DFT results

monoclinic ZrO2 (P21/c), fluorine–chlorine defect pair (F(O)–Cl(O)), S = 1/2 center of charge -1 and roughly C1 symmetry, on one O site coordinated by 3 Zr at 2.09 Å on average and another by 3 Zr at 2.09 Å on average by r2SCAN on HSE06 geometries (remark: this charge is never the stable one) -> net spin on all the Cl atoms 0.01 electrons, net spin on all the F atoms 0.00 electrons, net spin on all the O atoms 0.29 electrons, net spin on all the Zr atoms 0.70 electrons
isolated Mo adatom on Al(111) with 25% Mg in the top layer by transition-state theory on PBEsol with r2SCAN+rVV10's prefactor (remark: not checked against measurements; the adatom is metastable, as it's lower once it enters or rearranges the surface; functionals disagree on its spin; the added element's arrangement is assumed; the prefactor is assumed, and may be tenfold off) -> rate per path of exchange with a surface atom (25 °C) 160000 s⁻¹, rate per path of exchange with a surface atom (100 °C) 4.5e+06 s⁻¹, rate per path of exchange with a surface atom (250 °C) 2.1e+08 s⁻¹, rate per path of exchange with a surface atom (400 °C) 1.8e+09 s⁻¹
amorphous indium gallium zinc oxide with an atomic ratio of In:Ga:Zn = 3:2:1, O atom (bonded to 1 In and 2 Ga; 3.09 Å from the defect) at an O vacancy holding one H (charge -1; as H on metal; the missing O was bonded to 1 In, 1 Ga and 1 Zn; nearest metals In at 1.7 Å, Ga at 1.8 Å, Ga at 2.7 Å, Ga at 3.1 Å and In at 3.7 Å) by HSE06 on r2SCAN geometries (remark: such values missed their lab check; a learned potential made the glass; metals trap two of the electrons, and in HSE06 such forms are almost never as stable as charge +1; includes a lasting rearrangement of the glass) -> quadrupole coupling C_Q of ¹⁷O 5.40 MHz
alpha-Al2O3 (R-3c), Ge on Al's site next to a vacancy of O, net spin 0 μB at charge +3 and 1 μB at charge +2, in a metastable form at charge +3 by HSE06 hybrid DFT (remark: one charge is never the lowest (negative U); the pair isn't bound at some charges) -> transition level above valence band (+3/+2) 2.29 eV, transition level below conduction band (+3/+2) 5.83 eV
indium gallium oxide (amorphous, 1 In per 5 Ga), Ga atom (bonded to 5 O; 3.50 Å from the defect) at interstitial H (charge -1; as H on metal; nearest metals Ga at 1.5 Å, Ga at 3.0 Å, Ga at 3.0 Å, Ga at 3.2 Å and Ga at 3.3 Å) by r2SCAN meta-GGA (remark: such values missed their lab check; a learned potential made the glass; usually not the lowest form at this charge) -> quadrupole coupling C_Q of ⁷¹Ga -9.0 MHz, field-gradient asymmetry η 0.58
missing Si atom close to the HfSiO4/Si(001) heterointerface, at a depth of 1.8 Å in the Si from interface 1, between its upper (001) surface and HfSiO4, site bound to 4 Si by HSE06 hybrid DFT (remark: one site in one model; the defect moves or rebonds away from this site; its rebonding leaves an atom further out short of a bond) -> net spin moment (charge state -1) 1 μB, shortest distance across the vacancy, Si-Si (charge state -1) 2.37 Å, largest Hirshfeld spin of one atom, on Si (charge state -1) 0.53 μB
2H-MoS2 (P63/mmc), titanium–nitrogen defect pair (Ti(Mo)–N(S)), 2H polytype, at the measured lattice, charge -1, Cs symmetry, local vibrational mode: the 5th highest of 5, mostly of atoms other than the defect's N, in a phonon gap by r2SCAN meta-GGA (remark: its lab check passed, but had no case like this) -> isotope shift of the harmonic wavenumber (³⁴S in place of ³²S at a nearby S) -2.9 cm-1
dissociation of adsorbed HCOOH to adsorbed COOH and H on Mo(110) with 2.3 preadsorbed acetylacetonate ligands per nm², 1.75 nm² cell, acac: acetylacetonate by r2SCAN+rVV10//rev-vdW-DF2 (remark: the same calculation in rev-vdW-DF2 missed its lab check on clean surfaces' barriers; the layer has a lower arrangement that the search missed; the saddle is mainly another motion than the bond's breaking; the clean surface's cell may differ in width) -> energy of the transition state less that on the clean surface, both relative to the gas 0.31 eV
clean NiSi(010) (Pnma setting, b the shortest axis), C atom (bonded to O and Co) of intact adsorbed CoCp(CO)2, surface coverage 0.89 nm⁻² by PBEsol ΔSCF on r2SCAN+rVV10 geometries (remark: not checked against measurements; the thin slab distorts; the surface is metastable, as it has a lower form; partly dissociated, with a bond stretched by over 18%) -> core-level C 1s binding-energy shift (relative to C bonded to O and Co in gaseous CoCp(CO)2, after adding the adsorbate-free surface's work function) -2.22 eV
hydroxylated monoclinic HfO2(-111), with 2.3 terminal OH and 2.3 bridging OH per nm², N atom (in C8H21HfN2O; bonded to 2 C and Hf, and to Hf of the surface) of the adsorbed product of the step O-Hf(NEt2)3* + H2O → O-Hf(NEt2)2(OH)* + HNEt2 (earlier: Hf(NEt2)4 binds at O-H and loses NEt2 as HNEt2), coverage 0.76 per nm² by r2SCAN ΔSCF on r2SCAN+rVV10 geometries (remark: not checked against measurements; the product may have lower forms) -> core-level N 1s binding-energy shift (relative to N bonded to 2 C and Hf in gaseous Hf(NEt2)4) 0.46 eV
reaction Ru(PhEt)* + O* → Ru* + cyclo[C(CH2CH3)CH(O)CHCHCHCH]* on Ru(10-11), PhEt: ethylbenzene by RPBE//rev-vdW-DF2 (remark: the saddle is only one stage's, and another may be higher; DFT didn't follow the whole path) -> activation barrier from the separately adsorbed reactants 2.90 eV
beta-SiC, manganese substitutional on silicon (Mn(Si)), spin state with total moment 2 μB for defect charge +1 and 3 μB for defect charge 0 by HSE06 hybrid DFT -> mass-weighted displacement ΔQ between the charge states (+1/0) 0.84 amu^½ Å, largest displacement of an atom between the charge states (+1/0) 0.07 Å
zincblende InP (F-43m), hydrogen interstitial (H(i)), charge 0, spin 1/2, about C3v symmetry, nucleus: H with 1 P at 1.46 Å, part of the defect, 4.48 Å from the atom with the most spin by PBEsol on HSE06 geometries (remark: this charge is never the stable one) -> isotropic ¹H hyperfine coupling a 190 MHz, axial ¹H hyperfine coupling b (A∥ = a + 2b) 0.96 MHz, net spin on the atom (in its Voronoi cell) 0.103 electrons
surface reaction (CH3)2NNH2_ads → CH3N(CH2)NH2_ads + H_ads on Rh(111) with 9.9 × 10¹⁴ cm⁻² of preadsorbed CO, cell cross-section 1.01 nm^2 by harmonic transition-state theory on rev-vdW-DF2 (remark: this method missed its lab check on clean surfaces' barriers; the layer rearranges into a higher form than its reference, and a lower one may exist; may be too fast, as any rise to the separated fragments isn't counted) -> log10 of the forward rate constant in s⁻¹ (200 °C) 8.1, log10 of the forward rate constant in s⁻¹ (300 °C) 9.2, log10 of the forward rate constant in s⁻¹ (400 °C) 9.9
near-interface H interstitial in HfO2/Ge(001), 0.2 Å into the Ge from interface 1, the upper (001) face of Ge against HfO2, bonded to 1 O at charge +1, bonded to 1 O at charge -1 by HSE06 hybrid DFT (remark: one site in one model; its rebonding leaves an atom further out short of a bond; this method missed its lab check) -> isotropic Ge-73 hyperfine coupling of the atom with the most spin (charge state 0) -210.1 MHz
Zr/Ti(0001) (single adatom, B step, triangular microfacet) by transition-state theory on RPBE with PBEsol's prefactor (remark: the same calculation in r2SCAN+rVV10 missed its lab check on barriers; the prefactor is assumed, and may be tenfold off) -> rate per path of descending the step by exchange (25 °C) 1.6e+06 s⁻¹, rate per path of descending the step by exchange (100 °C) 2.3e+07 s⁻¹, rate per path of descending the step by exchange (250 °C) 5e+08 s⁻¹, rate per path of descending the step by exchange (400 °C) 2.8e+09 s⁻¹
gas-phase reaction Sn(CH3)4 + PH3 → Sn(CH3)3(PH2) + CH4 by r2SCAN-D4//ωB97X-D3(BJ) -> reaction enthalpy at 298 K -63.5 kJ/mol
aqueous cleavage of the Si-O bond of Si(OSi(OH)3)2(OH)-OSi(OH)3 (a cluster model of SiO2) by water (helped by H3PO4), 3 additional explicit H₂O, etchant at 1 mol L⁻¹, associative reaction path by ωB97M-V/SMD//B3LYP-D4 (remark: this method missed its lab check) -> Gibbs energy barrier at 25 °C (largest rise from the reactants or any minimum reached first) 80.6 kJ/mol, log10 of the Eyring rate per bond in s⁻¹ (25 °C, 1 mol/L of etchant) -1.3, log10 of the second-order Eyring rate constant per bond in L mol⁻¹ s⁻¹ (25 °C, dilute limit) -1.3
oxygen vacancy close to the interface between amorphous SiO2 and (-201) β-Ga2O3, 1.7 Å into the β-Ga2O3 from interface 1, total charge 0, reaction: the O vacancy + H2 → 2 H on its cations by HISS (remark: one path at one site in one model; not checked against measurements) -> energy of the initial state relative to the neutral site alone and H2 in the gas 1.28 eV, energy of the transition state relative to the neutral site alone and H2 in the gas 2.21 eV, energy of the final state relative to the neutral site alone and H2 in the gas -0.11 eV
Sc/Mo co-substituted Pca2₁ HfO2 (Sc on 12.5% of cation sites, Mo on 6.25% of cation sites), fully relaxed (zero stress), one Hf26Sc4Mo2O64 SQS realization, single ferroelectric domain, Voigt axes 1 ∥ long lattice vector and 3 ∥ P counted from fluorite by r2SCAN meta-GGA (remark: not checked against measurements) -> piezoelectric constant e33 -1.60 C/m², piezoelectric constant e31 -2.67 C/m², piezoelectric constant e32 -1.77 C/m², piezoelectric constant e15 -0.49 C/m², piezoelectric constant e24 0.55 C/m²
gas-phase dissociative ionization e⁻ + SeCl(SMe) → SeCl + SMe⁺ (rearranged) + 2 e⁻ by B2GP-PLYP-D3(BJ)//ωB97X-D3(BJ) (remark: not checked against measurements) -> thermochemical threshold energy at 0 K 10.31 eV
amorphous indium gallium zinc oxide with an atomic ratio of In:Ga:Zn = 5:1:6, O atom (bonded to 1 In and 3 Zn at 1.93 to 2.16 Å) (the higher in coupling of 2 such), quenched, defect-free, sample ID 6 by HSE06 on r2SCAN geometries (remark: such values missed their lab check; a learned potential made the glass) -> quadrupole coupling C_Q of ¹⁷O 2.66 MHz
CHCHCHC adsorbed on the Al/Cu-terminated (001) surface of η2-CuAl, indexed with b < c < a by rev-vdW-DF2 -> net Bader charge on the adsorbate -2.21 e, work function change on adsorption (one adsorbate per 1.23 nm²) 0.03 eV, highest harmonic wavenumber of the adsorbate 3058 cm-1
clean Re(0001) single-crystal surface, ordered monolayer of the thiol C10H5F17S (R-SH → RS* + ½ H2, R = 1H,1H,2H,2H-perfluorodecyl), 3.81 molecules/nm², 1 per cell by BEEF-vdW on rev-vdW-DF2 geometries (remark: not checked against measurements) -> reaction energy per molecule (from the uncoated surface and the gas, negative if favourable) -2.38 eV, work function of the uncoated surface 5.24 eV